Calculated properties

* InCr6P [Pm-3, No. 200], on the lattice of Cr6AlP: PBEsol+DMFT maximum PM-phase persistent d-shell moment 0.170 μB, largest unscreened (instantaneous) d-shell local moment 1.923 μB, quasi-particle mass in units of the bare band mass 1.256
* dimanganese nitride (Mn2N) [P6_3/mmc, No. 194]: PBEsol+DMFT maximum PM-phase persistent d-shell moment 0.424 μB, largest unscreened (instantaneous) d-shell local moment 2.032 μB, quasi-particle mass in units of the bare band mass 1.532
* LaCoGe6 [P4/mmm]: PBEsol+DMFT maximum PM-phase persistent d-shell moment 0.199 μB, largest unscreened (instantaneous) d-shell local moment 1.378 μB, quasi-particle mass in units of the bare band mass 1.130
* ScCo2C [P6222], -1.2% uniaxial strain along [1-100]: PBEsol+DMFT maximum PM-phase persistent d-shell moment 0.205 μB, largest unscreened (instantaneous) d-shell local moment 1.424 μB, quasi-particle mass in units of the bare band mass 1.406
* Ni4Hf8As3P [Cm, No. 8], -0.75% biaxial strain in the (001) plane: PBEsol+DMFT maximum PM-phase persistent d-shell moment 0.057 μB, largest unscreened (instantaneous) d-shell local moment 1.053 μB, quasi-particle mass in units of the bare band mass 1.078
* PtSn2VTe8 [P3m1, No. 156]: PBEsol+DMFT maximum PM-phase persistent d-shell moment 2.351 μB, largest unscreened (instantaneous) d-shell local moment 2.745 μB
* Ni2FeV [P4/mmm, No. 123], -0.5% biaxial strain in the (001) plane: PBEsol+DMFT maximum PM-phase persistent d-shell moment 0.608 μB, largest unscreened (instantaneous) d-shell local moment 1.882 μB, quasi-particle mass in units of the bare band mass 1.666
* ScCr4C4 [I4/m], on the lattice of YCr4C4: PBEsol+DMFT maximum PM-phase persistent d-shell moment 0.301 μB, largest unscreened (instantaneous) d-shell local moment 1.878 μB, quasi-particle mass in units of the bare band mass 1.304
* FeGe2SeTe2 [Immm, No. 71]: PBEsol+DMFT (remark: not the ground state) maximum PM-phase persistent d-shell moment 3.873 μB, largest unscreened (instantaneous) d-shell local moment 3.905 μB
* AuFe4Mo [F-43m, No. 216], -2% biaxial strain in the (001) plane: PBEsol+DMFT maximum PM-phase persistent d-shell moment 1.088 μB, largest unscreened (instantaneous) d-shell local moment 2.035 μB, quasi-particle mass in units of the bare band mass 2.586
* Ir3Fe [Pm-3m, No. 221], +2.25% uniaxial strain along [110]: PBEsol+DMFT maximum PM-phase persistent d-shell moment 0.933 μB, largest unscreened (instantaneous) d-shell local moment 2.086 μB, quasi-particle mass in units of the bare band mass 1.482
* CoIr2Si4 [C2/m]: PBEsol+DMFT maximum PM-phase persistent d-shell moment 0.238 μB, largest unscreened (instantaneous) d-shell local moment 1.335 μB, quasi-particle mass in units of the bare band mass 1.287
* NiPt2Si [Fmmm, No. 69]: PBEsol+DMFT maximum PM-phase persistent d-shell moment 0.085 μB, largest unscreened (instantaneous) d-shell local moment 0.997 μB, quasi-particle mass in units of the bare band mass 1.229
* Ca2MnZnO2SeS [P3m1]: PBEsol+DMFT maximum PM-phase persistent d-shell moment 4.775 μB, largest unscreened (instantaneous) d-shell local moment 4.798 μB
* Al4Ag2PtCo [P4mm, No. 99]: PBEsol+DMFT maximum PM-phase persistent d-shell moment 0.335 μB, largest unscreened (instantaneous) d-shell local moment 1.333 μB, quasi-particle mass in units of the bare band mass 1.388
* AlRh3Gd2 [R-3m, No. 166]: PBEsol+DMFT maximum PM-phase persistent d-shell moment 0.032 μB, largest unscreened (instantaneous) d-shell local moment 1.185 μB, quasi-particle mass in units of the bare band mass 1.052
* PdSrBr6 [R-3m, No. 166]: PBEsol+DMFT maximum PM-phase persistent d-shell moment 0.000 μB, largest unscreened (instantaneous) d-shell local moment 0.991 μB
* Mn2Li3Au3 [Pmmm]: PBEsol+DMFT (remark: not the ground state) maximum PM-phase persistent d-shell moment 3.733 μB, largest unscreened (instantaneous) d-shell local moment 3.822 μB
* PtNi2Ti [P4/mmm, No. 123], +1.5% biaxial strain in the (001) plane: PBEsol+DMFT maximum PM-phase persistent d-shell moment 0.079 μB, largest unscreened (instantaneous) d-shell local moment 1.590 μB, quasi-particle mass in units of the bare band mass 1.212
* PtCo2PdGe2 [Amm2, No. 38], at 1.5 GPa: PBEsol+DMFT maximum PM-phase persistent d-shell moment 0.738 μB, largest unscreened (instantaneous) d-shell local moment 1.536 μB, quasi-particle mass in units of the bare band mass 2.380
* Hf2CrIr2CuGa2 [P-4m2]: PBEsol+DMFT maximum PM-phase persistent d-shell moment 1.900 μB, largest unscreened (instantaneous) d-shell local moment 2.603 μB, quasi-particle mass in units of the bare band mass 2.950
* La2Mn3ZnSi4 [P-4m2]: PBEsol+DMFT maximum PM-phase persistent d-shell moment 2.801 μB, largest unscreened (instantaneous) d-shell local moment 3.110 μB
* NiPtFe3Mn3 [P4mm, No. 99]: PBEsol+DMFT maximum PM-phase persistent d-shell moment 3.562 μB, largest unscreened (instantaneous) d-shell local moment 3.721 μB
* ZrNiLa2O6 [R-3, No. 148]: PBEsol+DMFT (remark: not the ground state) maximum PM-phase persistent d-shell moment 1.865 μB, largest unscreened (instantaneous) d-shell local moment 1.906 μB
* NiWSc [Imma, No. 74]: PBEsol+DMFT maximum PM-phase persistent d-shell moment 0.151 μB, largest unscreened (instantaneous) d-shell local moment 1.062 μB, quasi-particle mass in units of the bare band mass 1.157
* Heusler FeCo2In [Fm-3m]: PBEsol+DMFT maximum PM-phase persistent d-shell moment 2.678 μB, largest unscreened (instantaneous) d-shell local moment 2.853 μB
* Ga2V7O6 [C2/m, No. 12]: PBEsol+DMFT maximum PM-phase persistent d-shell moment 0.550 μB, largest unscreened (instantaneous) d-shell local moment 1.883 μB, quasi-particle mass in units of the bare band mass 1.658
* Al4GaCo5 [P4/mmm, No. 123]: PBEsol+DMFT maximum PM-phase persistent d-shell moment 0.176 μB, largest unscreened (instantaneous) d-shell local moment 1.342 μB, quasi-particle mass in units of the bare band mass 1.423
* L12 Co3Ti [Pm-3m, No. 221], +1.6% uniaxial strain along [111]: PBEsol+DMFT maximum PM-phase persistent d-shell moment 0.348 μB, largest unscreened (instantaneous) d-shell local moment 1.617 μB, quasi-particle mass in units of the bare band mass 1.650
* NiCo3 [R-3m, No. 166], +3% biaxial strain in the (0001) plane: PBEsol+DMFT maximum PM-phase persistent d-shell moment 0.873 μB, largest unscreened (instantaneous) d-shell local moment 1.649 μB, quasi-particle mass in units of the bare band mass 2.312
* Ni8Zn [I4/mmm]: PBEsol+DMFT maximum PM-phase persistent d-shell moment 0.281 μB, largest unscreened (instantaneous) d-shell local moment 1.025 μB, quasi-particle mass in units of the bare band mass 2.165
* AlNb6Sb [Pm-3, No. 200]: PBEsol+DMFT maximum PM-phase persistent d-shell moment 0.164 μB, largest unscreened (instantaneous) d-shell local moment 1.743 μB, quasi-particle mass in units of the bare band mass 1.131